{"formula": "Cd2Pd6B", "sg": "Fm-3m", "xc": "rVV10", "density of states within about 0.2 eV of the Fermi level [states/eV per atom]": 0.316}
{"formula": "GaInS2Se", "sg": "Cmc2_1, orthorhombic", "xc": "PBEsol+D3", "calculated smallest direct gap [eV]": 1.526}
{"formula": "AgGaMg2S3Se", "sg": "Cm, monoclinic", "xc": "LMBJ", "calculated smallest direct gap [eV]": 3.177}
{"formula": "O7PV3", "sg": "R3m, rhombohedral", "case": "up-up-down spin configuration", "xc": "PBE0", "largest spin moment on one atom [μB]": 1.849, "energy relative to the parallel start [meV per V atom]": 10.50}
{"formula": "Ag3PSe4", "sg": "Pmn2_1, orthorhombic", "case": "under biaxial strain of +0.8% in the (100) plane", "xc": "r²SCAN", "mean electron mass [electron masses]": 0.18}
{"formula": "Al5Co4Pt", "sg": "P4/mmm, tetragonal", "case": "under biaxial strain of +1.6% in the (001) plane", "xc": "r²SCAN", "lattice constant a [Å]": 2.849, "lattice constant c [Å]": 14.85, "density [g/cm³]": 7.795, "mean distance to the nearest neighbour [Å]": 2.483, "shortest distance from Pt to its first shell of neighbours [Å]": 2.672, "longest distance from Pt to its first shell of neighbours [Å]": 2.849}
{"formula": "FeW3", "sg": "Fm-3m", "xc": "PET-OMat-S (machine-learned potential)", "lowest optical phonon at the zone centre (negative if imaginary) [cm⁻¹]": 129.7}
{"formula": "Hf2N5NbZr2", "sg": "R-3m, rhombohedral", "xc": "GGA-PBEsol", "remark": "without LO-TO splitting", "top optical phonon [cm⁻¹]": 544}